r2SCAN predicts that an O atom (neighbours Ga at 1.83 Å (which has 4 O), Zn at 1.96 Å (4 O), In at 2.11 Å (3 O); 1.76 Å from the defect) at an O vacancy (charge +1; the missing O was bonded to 1 In, 1 Ga and 2 Zn; nearest metals Zn at 2.1 Å, Ga at 2.2 Å, In at 2.4 Å, Zn at 2.9 Å and Zn at 2.9 Å) in low-density a-InGaZnO4 (ρ = 4.75 g/cm³) (remark: not checked against measurements; a learned potential made the glass; this form is never the stable one in HSE06) has a Fermi contact coupling A_iso of ¹⁷O of -70.3 MHz, a smallest-magnitude ¹⁷O A-tensor principal component of -59.0 MHz, a ¹⁷O hyperfine principal value (intermediate in magnitude) of -59.6 MHz and a largest-magnitude ¹⁷O A-tensor principal component of -92.2 MHz. rev-vdW-DF2//r2SCAN+rVV10 gives the ligand transfer O* + NbCl5 → O-NbCl4* + Cl*, which hands Cl to a top Hf atom (originally bonded to 6 O) on unmodified (-111) face of monoclinic-phase HfO2 (1.31 nm² surface cell) (remark: not checked against measurements) a pre-reaction adsorption energy, negative for a bound state of -2.89 eV, an energy change from the separated reactants to the product of -3.03 eV and an energy of reaction at the most stable site found, referenced to the separated reactants of -3.22 eV. rev-vdW-DF2 predicts that an ordered monolayer of the thiol C18H38S (R-SH → RS* + H*, R = octadecyl, H* on a surface anion) on bare rutile TiO2(110) (grafting density 3.49 molecules/nm², 2 per simulation cell) (remark: this kind of calculation missed its lab check; sensitive to the slab's thickness; such tilts were far too large; protons moved, so the layer isn't quite the equation's product) has an average angle between the molecular tails and the surface normal of 54.5 deg. ωB97M-V/C-PCM//B3LYP-D4 predicts that the aqueous cleavage of the Si-O bond of SiF3-OAs(OH)2 (a cluster model of arsenic-doped oxide) by water (helped by H3PO4) (associative attack at 1 molar etchant, with 3 more water molecules included explicitly) (remark: this method missed its lab check; the change with temperature is unreliable) has a base-10 logarithm of the per-bond Eyring rate in s⁻¹ at 80 °C and an etchant concentration of 1 mol L⁻¹ of 3.7 and a base-10 logarithm of the per-bond Eyring rate in s⁻¹ at 160 °C and an etchant concentration of 1 mol L⁻¹ of 3.2. transition-state theory on optB88-vdW//r2SCAN+rVV10 gives tricarbonyl(trimethylenemethane)ruthenium adsorbed on a full inhibitor layer of acetylacetone (enol) (bound by Hacac + OH* → C5H7O2* + H2O; 3.0 per nm²), less one molecule per cell, on hydroxylated monoclinic ZrO2(-111) with 4.5 bridging OH nm⁻² (in-plane cell area 1.33 nm², pressure of the gas 10 Pa) (remark: not checked against measurements; the reference layer relaxed to a lower form; with estimated vibrations) a common logarithm of the fraction of sites occupied by the intact molecule at equilibrium at 250 °C, disregarding reactions of -7.2. RPBE//r2SCAN+rVV10 predicts that the etch step (*C)3SiH + I(g) → (*C)3Si• + HI(g) (I• taking H) on 4H-SiC(0001), with one H on each top Si atom (0.98 nm² cell) (remark: not checked against measurements; on the hexagonally stacked one of this polytype's two terraces; without the halogen atom's spin-orbit coupling) has a pre-reaction adsorption energy (negative = favorable) of -0.08 eV and an energy of the separated products relative to the separated reactants of 0.41 eV. r2SCAN gives a Zn atom (bonded to 5 O; 3.68 Å from the defect) at an O vacancy (charge 0; the missing O was bonded to 4 Zn; nearest metals Zn at 1.5 Å, Zn at 1.8 Å, Zn at 2.0 Å, Zn at 2.4 Å and Zn at 3.2 Å) in non-crystalline In-Zn oxide of metal composition In:Zn = 1:5 (remark: not checked against measurements; a learned potential made the glass; with the core hole its sign may differ) a Zn 1s XPS binding energy shift (initial-state approximation) referenced to the mean of all Zn sites in the defect-free film of -0.28 eV and a ΔEB(Zn 1s, initial state) with respect to the same site in the defect-free cell of 0.01 eV. RPBE + transition-state theory with r2SCAN vibrations predicts that the Mo vacancy on Mo/Si-terminated A15 Mo3Si(211) (ideal bulk truncation, energetically most favorable termination) (remark: the same calculation in r2SCAN missed its lab check on pure metals' adatoms; a lower path may exist; this ideal face wouldn't be stable in equilibrium) has a decimal logarithm of the defect diffusivity in cm²/s for surface migration along [01-1] at 300 °C of -24.3, a log10(δD_s / cm³ s⁻¹) at 100 °C along [01-1], stoichiometric crystal of -51.3, a log10(δD_s / cm³ s⁻¹) at 300 °C along [01-1], stoichiometric crystal of -36.6 and a log10(δD_s / cm³ s⁻¹) at 400 °C along [01-1], stoichiometric crystal of -32.5. transition-state theory on optB88-vdW//r2SCAN+rVV10 gives the reaction HfCp(NMe2)3 → Hf(C5H5)(NMe2)2* + NMe2* (HfCp(NMe2)3 = (cyclopentadienyl)tris(dimethylamido)hafnium) at a full inhibitor layer of thiophene (bound by thiophene → C4H4S*; 2.5 per nm²) on bare (0001) face of ruthenium (in-plane cell area 1.57 nm², pressure of the gas 10 Pa) (remark: not checked against measurements; the product can fall back, so it assumes a further step that takes 1 s; with estimated vibrations) a base-10 logarithm of the per-site net rate in s⁻¹ at 150 °C, assuming no competing reactions of -27.1, a base-10 logarithm of the per-site net rate in s⁻¹ at 250 °C, assuming no competing reactions of -25.8 and a base-10 logarithm of the per-site net rate in s⁻¹ at 350 °C, assuming no competing reactions of -24.9. r2SCAN predicts that C on Si's site next to Ge on Si's site in alpha-quartz SiO2 (P3221) (charge +1, C1 symmetry, local vibrational mode: the highest of 2) has a KE(defect C)/KE(mode) of 0.67, a mode kinetic energy fraction on O at 1.28 Å from the defect C atom (higher value of 2 such neighbors) of 0.21, a KE(O)/KE(mode) for O at 1.28 Å from defect C (lower ratio of 2 such atoms) of 0.06 and a polar angle θ of the displacement relative to c (defect C) of 52 deg. PBE0-D3(BJ) gives gaseous GaH2F a Ga-L bond length (L bound through H) of 1.540 Å, a Ga-L bond length (L bound through F) of 1.752 Å, a q_IAO of the central Ga of 0.90 e and a Q_Bader of the central Ga of 1.44 e. r2SCAN+rVV10 predicts that Na adatom on a free-standing 1T-SnS2 monolayer containing a single top-layer S vacancy (transition state for permeation through the layer) (remark: the spin state depends on the k-mesh) has a Hirshfeld spin population of Na, N↑ − N↓ of 0.01 Bohr magnetons and a total spin moment of the cell of 1 Bohr magnetons.